Simulation summary

MgCu2SiO4 (No. 164), at 6 GPa; MACE-MPA-0 (machine-learned potential); volume: 10 A^3/atom